Computed values

compound & system & method & remark & nuclear quadrupole coupling constant C_Q of ¹⁷O [MHz] \\
\hline
amorphous In-Ga-Zn-O (In:Ga:Zn = 5:1:6) & O atom (bonded to 1 Ga and 2 Zn at 1.82 to 1.94 Å), defect-free quenched configuration #6 & LAK on r2SCAN geometries & such values missed their lab check; a learned potential made the glass & 2.81 \\